Simulation summary

- Br in place of one Mo atom 2.3 Å below the Mo/Si-terminated tetragonal MoSi2(110) surface, Br relaxes off the site: r2SCAN+rVV10 on rescaled rev-vdW-DF2 geometries (remark: the same calculation in rev-vdW-DF2 missed its lab check on pure metals; a host atom moved far off its site; metastable, as a structure with a displaced host atom lies over 1 eV lower) substitution energy ΔE_sub (Br source: HBr gas minus 0.5 H2, Mo sink: solid Mo) 5.96 eV, ΔE_seg (this site minus the equivalent site at 4.6 Å depth) -2.22 eV
- Si2N2O in Cmc21, Bi on Si's site, net spin 1 μB at charge 0 and 0 μB at charge -1: HSE (remark: such energies were too low in their lab check) vertical photoluminescence energy for electron capture at charge 0 2.98 eV, vertical absorption energy for exciting an electron from the defect at charge -1 to the conduction band 5.18 eV, vertical optical emission energy, defect to valence band, charge -1 before capture 1.42 eV, vertical photoionisation energy for hole release from charge state 0 3.62 eV
- single Mn adatom at a close-packed step on the Ag(100) surface: transition-state theory on PBEsol with r2SCAN+rVV10's prefactor (remark: the same calculation in r2SCAN+rVV10 missed its lab check on barriers) ledge-diffusion hop rate per path along the step bottom at 25 °C 510000 s⁻¹, ledge-diffusion hop rate per path along the step bottom at 100 °C 1.2e+07 s⁻¹, ledge-diffusion hop rate per path along the step bottom at 250 °C 4.4e+08 s⁻¹, ledge-diffusion hop rate per path along the step bottom at 400 °C 3.2e+09 s⁻¹
- F-doped Al Σ5 (310)[001] symmetric tilt grain boundary (fcc), one solute atom per 1.01 nm²: RPBE (remark: only its sign in r2SCAN was checked against measurements) Rice-Wang strengthening energy per solute atom (positive = strengthening, negative = embrittling), solute left at its as-cleaved site -1.22 eV
- aqueous Al-N scission with HCl as the etching species (Al(OH)2(H2O)-NHAl(OH)2(H2O) cluster for AlN), 3 further explicit waters, etchant at 1 mol/L, its parts already together, direct path with no adduct: DLPNO-CCSD(T)/CBS//B3LYP-D4 plus ωB97M-V/SMD solvation (remark: this method missed its lab check; the change with temperature is unreliable; the metal has fewer neighbors than in many solids, so may react far more easily than its film; the metal may hold too few waters; ωB97M-V's barriers on metals are below measured ones; forms with a further bridge, which can be much lower, were left out) log10 of the pseudo-first-order Eyring rate constant per bond in s⁻¹ at 80 °C and 1 mol/L preassociated etchant 3.7
- gaseous SbBr2(NH2), name: amidodibromoantimony: binary-encounter-Bethe (BEB) theory on G0W0 levels//ωB97X-D3(BJ) (remark: not checked against measurements) electron-impact ionisation rate coefficient for Maxwellian electrons at kT = 2 eV 6e-16 m³/s, electron-impact ionisation rate coefficient for Maxwellian electrons at kT = 3 eV 4.7e-15 m³/s, electron-impact ionisation rate coefficient for Maxwellian electrons at kT = 5 eV 2.8e-14 m³/s, electron-impact ionisation rate coefficient for Maxwellian electrons at kT = 10 eV 1.3e-13 m³/s
- Mo in Im-3m, solute Zn on the (110) surface, unreconstructed, with the step along [1-11], on the vicinal (5 4 -1) surface with terraces 11.5 Å wide, one Zn per 8.1 Å of step: GGA-PBEsol (remark: the same calculation in r2SCAN+rVV10 missed its lab check) energy gain on moving from the preferred terrace site to the preferred step site (positive if more stable at the step) 0.27 eV, change in step energy per unit length on moving Zn from the terrace to the step -33 meV/Å, log₁₀(θ_step/θ_terrace) for the most favorable step and terrace sites in the dilute Boltzmann limit at 25 °C 4.5, log₁₀(θ_step/θ_terrace) for the most favorable step and terrace sites in the dilute Boltzmann limit at 200 °C 2.8, log₁₀(θ_step/θ_terrace) for the most favorable step and terrace sites in the dilute Boltzmann limit at 400 °C 2.0
- bare rutile SnO2(110), recoil ejection of O from the surface, kick 50° from the outward normal at a random open azimuth to the O atom, which has 2 O-Sn bonds to the surface and is outermost, 1.29 nm² cell at 0 K: HSE06 on r2SCAN geometries (remark: not checked against measurements; not converged with the k-mesh) unrelaxed removal energy of neutral O (all atoms fixed) 5.29 eV
- N vacancy close to the SiO2/GaN interface for the two polar orientations of GaN, 0.7 Å into the GaN from interface 2, the N face, (000-1), of GaN against SiO2, total charge +1, reaction: among the atoms of the N vacancy + H2, a step that breaks Ga-H and Si-H and forms Ga-H and Si-H: HSE (remark: one path at one site in one model; a more direct path may be much lower; the products have a lower arrangement; not checked against measurements) activation energy of the reverse reaction 0.48 eV
- cubic Rh (rhodium metal) in Fm-3m, freestanding 3.08 nm (111) film, 14 atomic layers, with 8 H atoms/nm² adsorbed in an ordered layer on the top face, 300 K, current along [10-1]: r²SCAN (remark: not checked against measurements; magnetic here, unlike the bulk, perhaps spuriously; functionals differ widely on its moments) ballistic conductance per unit width for a Fermi level shift of -0.2 eV 68.2 G₀/nm, ballistic conductance per unit width for a Fermi level shift of -0.1 eV 67.3 G₀/nm, ballistic conductance per unit width for a Fermi level shift of +0.1 eV 65.9 G₀/nm, ballistic conductance per unit width for a Fermi level shift of +0.2 eV 65.6 G₀/nm
- hexagonal WC (tungsten carbide) in P-6m2, migration of the P interstitial, at rest P takes a site of C and pushes that atom out: r²SCAN (remark: not checked against measurements; the small cell strains the interstitial, raising its energy; the small cell strains the saddle, raising its energy; one hop wasn't confirmed by a DFT saddle, so a barrier may be higher) activation barrier for 3D migration neglecting zero-point vibrational energy 4.44 eV, E_m (3D diffusion, with ZPE) 4.44 eV
- [WCl(OH)3(H2O)2] in aqueous solution, distorted octahedral, triplet: B3LYP-D4/C-PCM with no outer waters highest harmonic vibrational frequency 3817 cm-1
- clean Si(100) (p(2×2), buckled dimers), one impact of a neutral 25 eV N atom, incident along the normal, on a line that passes 1.79 Å from Si at the top and 0.84 Å from Si 1.4 Å below the top, slab at 0 K: r2SCAN+rVV10 on r2SCAN geometries (remark: not checked against measurements; not converged with the k-mesh; one trajectory, not a mean) post-impact energy change, relaxed slab holding the N plus departed species at rest, referenced to the pristine slab plus free projectile 1.31 eV
- HCl-modified β-Si3N4(0001) (6.0 NH2 and 6.0 NH per nm², plus 0.7 added HCl per nm²), recoil ejection of Si(NH3) from the surface, kick along the outward normal to the group Si(NH3) as a whole, which has 3 Si-N bonds to the surface and whose Si lies 2.70 Å below the highest atom, 1.50 nm² cell at 0 K, one trajectory after a recoil of 33.18 eV, the departing fragment being the kicked atoms with any ligands that hung on them, less any that have broken away: r2SCAN molecular dynamics vertical rise of the escaping fragment at 38.03 fs 3.53 Å, vertical rise of the escaping fragment at 45.33 fs 4.03 Å, vertical rise of the escaping fragment at 69.95 fs 4.50 Å, vertical rise of the escaping fragment at 84.3 fs 5.05 Å, vertical rise of the escaping fragment at 97.09 fs 5.51 Å
- the transition state of the gas-phase protolysis WF6 + HBr → WBrF5 + HF, singlet path: ωB97X-D3(BJ) breaking tungsten–fluorine bond distance 2.05 Å, Mayer bond order of the breaking W–F bond 0.62, breaking hydrogen–bromine bond distance 1.58 Å, Mayer bond order of the breaking H–Br bond 0.64, d(W–Br) of the forming bond 2.81 Å, Mayer bond order (MBO) of the W–Br bond being formed 0.54
- otherwise uncovered (10-10) surface of AlN, reaction Ga(CH3)2* + H* → GaCH3* + CH4(g) (elimination from an adsorbed fragment; the group's CH3 leaves with the other site's H) at two bonded surface atoms (Al-H and N-Ga(CH3)2), 1.23 nm² cell: transition-state theory on RPBE//r2SCAN+rVV10 (remark: not checked against measurements; the forward barrier counts from a state in which a bond has already changed; the surface rearranged as it relaxed) log10 of the rate constant in s⁻¹ from an intermediate at 1100 °C 8.1, log10 of the rate constant in s⁻¹ from an intermediate at 1350 °C 9.0, log10 of the rate constant in s⁻¹ from an intermediate at 1600 °C 9.7